First-principles data

r²SCAN run on BiVO4 (space group C2, no. 5) finished: elastic stiffness C11 = 49.7 GPa, elastic stiffness C12 = 8.2 GPa, elastic stiffness C13 = 22.0 GPa, elastic stiffness C22 = 34.3 GPa, elastic stiffness C23 = 3.9 GPa, elastic stiffness C33 = 66.8 GPa
r2SCAN+U and HSE06 run on LiFe(SeO3)2 (space group I-42d, no. 122) finished: elastic stiffness C11 = 116 GPa, elastic stiffness C12 = 20.9 GPa, elastic stiffness C13 = 17.2 GPa, elastic stiffness C33 = 76.2 GPa, elastic stiffness C44 = 23.1 GPa, elastic stiffness C66 = 10.2 GPa
r²SCAN run on BaZrGe2O7 (space group C2) finished: elastic stiffness C46 = 18.1 GPa
r2SCAN+U and HSE06 run on BaSr3Mn4O12 (space group P-6m2, no. 187) finished: elastic stiffness C11 = 250 GPa, elastic stiffness C12 = 83.2 GPa, elastic stiffness C13 = 63.3 GPa, elastic stiffness C33 = 309 GPa, elastic stiffness C44 = 61.7 GPa
r²SCAN run on Sr2Si5N8 (space group Pmn21, no. 31) finished: elastic stiffness C44 = 112 GPa, elastic stiffness C55 = 106 GPa, elastic stiffness C66 = 53.0 GPa
r²SCAN run on BaLaAlO4 (space group P212121) finished: elastic stiffness C44 = 49.5 GPa, elastic stiffness C55 = 66.0 GPa, elastic stiffness C66 = 41.8 GPa
r2SCAN+rVV10 and r2SCAN run on InAl2Sb3 (space group Cc, no. 9) finished: elastic stiffness C11 = 97.1 GPa, elastic stiffness C12 = 34.9 GPa, elastic stiffness C13 = 28.9 GPa, elastic stiffness C22 = 97.3 GPa, elastic stiffness C23 = 29.0 GPa, elastic stiffness C33 = 103 GPa
r²SCAN run on CaLaAl3O7 (space group P21, no. 4) finished: elastic stiffness C44 = 77.4 GPa, elastic stiffness C55 = 46.7 GPa, elastic stiffness C66 = 37.9 GPa, elastic stiffness C15 = 2.1 GPa, elastic stiffness C25 = 5.6 GPa, elastic stiffness C35 = -1.5 GPa
r²SCAN run on Ga3AlP4 (space group I-42m) finished: elastic stiffness C11 = 141 GPa, elastic stiffness C12 = 62.7 GPa, elastic stiffness C13 = 62.7 GPa, elastic stiffness C33 = 141 GPa, elastic stiffness C44 = 71.2 GPa, elastic stiffness C66 = 71.2 GPa
r²SCAN run on Cu2ZnGeSe2S2 (space group Pmn21, no. 31) finished: elastic stiffness C44 = 28.3 GPa, elastic stiffness C55 = 27.7 GPa, elastic stiffness C66 = 30.2 GPa
r²SCAN run on TaFeRuGa (space group F-43m, no. 216) finished: elastic stiffness C11 = 414 GPa, elastic stiffness C12 = 169 GPa, elastic stiffness C44 = 141 GPa
r2SCAN+U and HSE06 run on Sr3LaMnCrO8 (space group Amm2) finished: elastic stiffness C44 = 77.9 GPa, elastic stiffness C55 = 77.9 GPa, elastic stiffness C66 = 103 GPa
r²SCAN run on Y3Cu3Sb4 (space group I-43d, no. 220) finished: elastic stiffness C11 = 156 GPa, elastic stiffness C12 = 45.3 GPa, elastic stiffness C44 = 53.8 GPa
r²SCAN run on TlIO3 (space group R3m) finished: elastic stiffness C11 = 55.4 GPa, elastic stiffness C12 = 24.3 GPa, elastic stiffness C13 = 18.2 GPa, elastic stiffness C33 = 30.0 GPa, elastic stiffness C44 = 16.3 GPa, elastic stiffness C14 = 2.4 GPa
r²SCAN run on B4 MgS finished: elastic stiffness C11 = 90.7 GPa, elastic stiffness C12 = 49.9 GPa, elastic stiffness C13 = 42.8 GPa, elastic stiffness C33 = 87.5 GPa, elastic stiffness C44 = 20.0 GPa
r²SCAN run on YAl7N8 (space group Cm, no. 8) finished: elastic stiffness C11 = 300 GPa, elastic stiffness C12 = 123 GPa, elastic stiffness C13 = 125 GPa, elastic stiffness C22 = 314 GPa, elastic stiffness C23 = 126 GPa, elastic stiffness C33 = 335 GPa
r²SCAN run on Ca2GaAlO5 (space group Ima2, no. 46) finished: elastic stiffness C44 = 68.3 GPa, elastic stiffness C55 = 89.3 GPa, elastic stiffness C66 = 99.4 GPa
r2SCAN+rVV10 and r2SCAN run on Cd4Te3S (space group Pmn21) finished: elastic stiffness C11 = 65.9 GPa, elastic stiffness C12 = 39.9 GPa, elastic stiffness C13 = 33.5 GPa, elastic stiffness C22 = 65.5 GPa, elastic stiffness C23 = 33.0 GPa, elastic stiffness C33 = 77.9 GPa
r²SCAN run on 27R-SiC finished: elastic stiffness C11 = 526 GPa, elastic stiffness C12 = 110 GPa, elastic stiffness C13 = 51.4 GPa, elastic stiffness C33 = 576 GPa, elastic stiffness C44 = 173 GPa, elastic stiffness C14 = 6.0 GPa
r²SCAN run on CaAl2SiO6 (space group Cc, no. 9) finished: elastic stiffness C46 = 11.8 GPa
r²SCAN run on Ba5HfN4F2 (space group Amm2, no. 38) finished: elastic stiffness C44 = 15.3 GPa, elastic stiffness C55 = 18.4 GPa, elastic stiffness C66 = 19.9 GPa
r2SCAN+U and HSE06 run on Sr2FeScO5 (space group Cmc21, no. 36) finished: elastic stiffness C11 = 249 GPa, elastic stiffness C12 = 85.2 GPa, elastic stiffness C13 = 62.6 GPa, elastic stiffness C22 = 178 GPa, elastic stiffness C23 = 68.5 GPa, elastic stiffness C33 = 155 GPa
r2SCAN+rVV10 and r2SCAN run on TeSe2 (space group C2) finished: elastic stiffness C44 = 28.8 GPa, elastic stiffness C55 = 25.3 GPa, elastic stiffness C66 = 10.8 GPa, elastic stiffness C15 = 6.9 GPa, elastic stiffness C25 = -8.4 GPa, elastic stiffness C35 = 2.7 GPa
r2SCAN+U and HSE06 run on YBiFe2O6 (space group R3, no. 146) finished: elastic stiffness C11 = 286 GPa, elastic stiffness C12 = 147 GPa, elastic stiffness C13 = 80.7 GPa, elastic stiffness C33 = 170 GPa, elastic stiffness C44 = 64.6 GPa, elastic stiffness C14 = 7.9 GPa